DFT results

- ordered Ga0.6Al0.4As0.8Sb0.2 (Cm), neutral aluminum vacancy (V_{Al}) (next to 4 As), 30-atom cell: HSE06 (remark: doubtful: the moment doesn't fit the electron count, so bands are partly filled on this k-mesh) calculated largest spacing between adjacent energy levels near the Fermi level 0.339 eV, calculated energy gap between occupied and unoccupied states 0.000 eV, net magnetic moment of the simulation cell (spin only) 1.365 Bohr magnetons, largest local magnetic moment (spin contribution) 0.169 Bohr magnetons
- monoclinic sodium hydroxide, neutral hydrogen vacancy (V_{H}), 24-atom cell: vdW-DF-cx calculated largest spacing between adjacent energy levels near the Fermi level 2.946 eV, calculated energy gap between occupied and unoccupied states 0.091 eV
- ordered MoS1.75Te0.25 (Pm): PBEsol+U calculated largest spacing between adjacent energy levels near the Fermi level 0.567 eV, calculated energy gap between occupied and unoccupied states 0.567 eV
- Mo3S4SeTe (Cm), iodine-on-sulfur substitution (I_{S}) (site 1 of 4), 1 in 20: r2SCAN+rVV10 calculated largest spacing between adjacent energy levels near the Fermi level 0.898 eV, calculated energy gap between occupied and unoccupied states 0.000 eV
- ordered In0.5Al0.5N (I-42d), neutral nitrogen vacancy (V_{N}), 32-atom cell: PBE calculated largest spacing between adjacent energy levels near the Fermi level 1.475 eV, calculated energy gap between occupied and unoccupied states 0.000 eV [expt.: In0.5Al0.5N (alloy, wurtzite, P63mc): optical gap 2.56 eV (film, sputtered on sapphire, degenerate n-type 10^20-10^21 cm-3, Burstein-Moss shifted)]
- Zn6S5Se (P3m1), chlorine-on-sulfur substitution (Cl_{S}) (site 1 of 5), 20% Cl: revPBE calculated largest spacing between adjacent energy levels near the Fermi level 0.552 eV, calculated energy gap between occupied and unoccupied states 0.000 eV
- ordered W0.5Mo0.5S0.75Se1.25 (Pm): GFN1-xTB (tight binding) calculated largest spacing between adjacent energy levels near the Fermi level 1.280 eV, calculated energy gap between occupied and unoccupied states 1.280 eV
- MgZnGeO4 (Imma), gold-on-zinc substitution (Au_{Zn}), 1 in 4: PBEsol calculated largest spacing between adjacent energy levels near the Fermi level 0.429 eV, calculated energy gap between occupied and unoccupied states 0.000 eV
- ordered Cd0.5Zn0.5Te (R3m), aluminum-on-cadmium substitution (Al_{Cd}), 25% Al: r²SCAN calculated largest spacing between adjacent energy levels near the Fermi level 1.161 eV, calculated energy gap between occupied and unoccupied states 0.000 eV
- vacancy-ordered double perovskite Cs2SnCl6 (Fm-3m), neutral Cl vacancy, 36-atom cell: HSE06@PBE calculated largest spacing between adjacent energy levels near the Fermi level 2.352 eV, calculated energy gap between occupied and unoccupied states 0.864 eV, largest local magnetic moment (spin contribution) 0.203 Bohr magnetons [expt.: undoped Cs2SnCl6 (vacancy-ordered double perovskite, Fm-3m): band gap 3.9 eV]
- h-MgO (P63/mmc): PBEsol+D3(BJ) calculated largest spacing between adjacent energy levels near the Fermi level 3.185 eV, calculated energy gap between occupied and unoccupied states 3.185 eV [expt.: MgO (Fm-3m): band gap 7.8 eV (direct)]
- Mg3PAs (Pmm2), neutral As vacancy, 30-atom cell: PBEsol calculated largest spacing between adjacent energy levels near the Fermi level 0.420 eV, calculated energy gap between occupied and unoccupied states 0.000 eV
- ordered Hf0.5Zr0.5O2 (P-4m2), neutral hafnium vacancy (V_{Hf}), 24-atom cell: PBE calculated largest spacing between adjacent energy levels near the Fermi level 2.890 eV, calculated energy gap between occupied and unoccupied states 0.377 eV
- pyrite-type zinc diselenide: PBE0 calculated largest spacing between adjacent energy levels near the Fermi level 2.364 eV, calculated energy gap between occupied and unoccupied states 2.364 eV
- ZrSiC2 (R3m): LDA calculated largest spacing between adjacent energy levels near the Fermi level 1.073 eV, calculated energy gap between occupied and unoccupied states 1.073 eV
- ordered Mg2Si0.5Ge0.5 (R-3m), lithium-on-magnesium substitution (Li_{Mg}) (next to 1 Ge and 3 Si), under +1.6% of biaxial strain in the (0001) plane ({111} on the underlying cubic axes), 25% Li: vdW-DF calculated largest spacing between adjacent energy levels near the Fermi level 0.445 eV, calculated energy gap between occupied and unoccupied states 0.000 eV
- zirconium germanate (I-4m2), tantalum-on-zirconium substitution (Ta_{Zr}), 1 in 5: LDA calculated largest spacing between adjacent energy levels near the Fermi level 2.939 eV, calculated energy gap between occupied and unoccupied states 0.000 eV
- ordered AlP0.75As0.25 (P-4m2), carbon-on-phosphorus substitution (C_{P}) (site 2 of 2), under +1.5% of biaxial strain in the (001) plane, 1 in 12: PBE calculated largest spacing between adjacent energy levels near the Fermi level 1.215 eV, calculated energy gap between occupied and unoccupied states 0.000 eV
- titanium orthosilicate (Cmmm): HSEsol calculated largest spacing between adjacent energy levels near the Fermi level 2.618 eV, calculated energy gap between occupied and unoccupied states 2.618 eV
- GeSi11 (C2), neutral Li interstitial, 36-atom cell: GFN1-xTB (tight binding) calculated largest spacing between adjacent energy levels near the Fermi level 0.400 eV, calculated energy gap between occupied and unoccupied states 0.000 eV
- LaYTa2O8 (C2), neutral tantalum vacancy (V_{Ta}) (site 2 of 2), 24-atom cell: HSE06@PBE calculated largest spacing between adjacent energy levels near the Fermi level 3.565 eV, calculated energy gap between occupied and unoccupied states 1.867 eV, net magnetic moment of the simulation cell (spin only) 1 Bohr magnetons, largest local magnetic moment (spin contribution) 0.266 Bohr magnetons
- YNbO4 (P21), neutral Nb vacancy, 24-atom cell: revPBE (remark: doubtful) calculated largest spacing between adjacent energy levels near the Fermi level 1.580 eV [expt.: undoped YNbO4 (C2/c): band gap 4.1 eV]
- Al2GaAs3 (Cc): HSE06@PBE calculated largest spacing between adjacent energy levels near the Fermi level 2.082 eV, calculated energy gap between occupied and unoccupied states 2.082 eV
- ordered Mg0.5Zn0.5O (P3m1), nitrogen-on-oxygen substitution (N_{O}) (next to 3 Mg and 1 Zn), 1 in 18: HSE06@PBE (remark: doubtful) calculated largest spacing between adjacent energy levels near the Fermi level 1.607 eV [expt.: Mg0.5Zn0.5O (alloy): band gap 4.5 eV (film)]
- ScBi2GaO6 (R3), lead-on-bismuth substitution (Pb_{Bi}) (site 1 of 2), 1 in 8: PBE calculated largest spacing between adjacent energy levels near the Fermi level 2.582 eV, calculated energy gap between occupied and unoccupied states 0.182 eV
- ordered AlP0.5As0.5 (Pm): HSE06 calculated largest spacing between adjacent energy levels near the Fermi level 2.021 eV, calculated energy gap between occupied and unoccupied states 2.021 eV
- beta-Ge3N4 (P63/m), neutral N vacancy (site 1 of 2), 28-atom cell: HSEsol calculated largest spacing between adjacent energy levels near the Fermi level 2.406 eV, calculated energy gap between occupied and unoccupied states 0.000 eV
- ordered In0.5Al1.5O3 (R3), neutral oxygen vacancy (V_{O}) (3-fold site), 40-atom cell: HSE06@PBE calculated largest spacing between adjacent energy levels near the Fermi level 2.812 eV, calculated energy gap between occupied and unoccupied states 2.812 eV
- ordered Mg0.5Cd0.25Zn0.25O (P4/mmm): HSEsol calculated largest spacing between adjacent energy levels near the Fermi level 1.716 eV, calculated energy gap between occupied and unoccupied states 1.716 eV
- ordered In0.5Ga0.25Al0.25N (I-42m): HSE06@PBE calculated largest spacing between adjacent energy levels near the Fermi level 1.691 eV, calculated energy gap between occupied and unoccupied states 1.691 eV
- Cd3Se2Te (P3m1), neutral tellurium vacancy (V_{Te}) (site 2 of 2), 36-atom cell: PBEsol calculated largest spacing between adjacent energy levels near the Fermi level 0.390 eV, calculated energy gap between occupied and unoccupied states 0.390 eV
- cubic SrTiO3 (Pm-3m), Pb substituting for Sr, 1 in 8: RPBE calculated largest spacing between adjacent energy levels near the Fermi level 1.842 eV, calculated energy gap between occupied and unoccupied states 1.842 eV [expt.: undoped SrTiO3 (Pm-3m): band gap 3.2 eV (298 K)]